Calculated properties

PBEsol gives the (110) surface of Rb2Co2NiS4 (Fmmm) (4.9 Å film) a net magnetization of 0.44 μB/atom.
PBEsol+D3(BJ) gives the (0 0 1) CsKO surface (C2/m, monoclinic) (film thickness 20.3 Å) (remark: doubtful: it includes the strain energy of another functional's geometry) an E_surf of 0.34 J/m².